Computed values

- NaLiAl2Te4 (I-4): DFT (r2SCAN) heat of formation -0.83 eV atom⁻¹